{"formula": "O interstitial near the amorphous HfO2/monolayer MoS2 interface", "case": "0.1 Å into the monolayer MoS2 from interface 2, bonded to 3 Hf at charge +2, bonded to 3 Hf at charge -2", "xc": "HSE06+D3(BJ)", "remark": "one site in one model; a metastable level; the defect moves or rebonds away from this site; its depth differs with its charge; this method missed its lab check", "Et − EV (-1/-2, ML MoS2) [eV]": 1.13, "adiabatic (-1/-2) trap level below the monolayer MoS2 conduction band [eV]": 0.99, "Fermi level above the amorphous HfO2 VBM at which charge states -1 and -2 have equal formation energy [eV]": 2.03, "depth of the (-1/-2) defect level below the conduction band edge of amorphous HfO2 [eV]": 3.52}